Computed values

- rhombohedral Cd3Hg2S2Te3(11-20) surface (R3m), 8.8-Å-thick slab: r2SCAN electron affinity (EA) 4.17 eV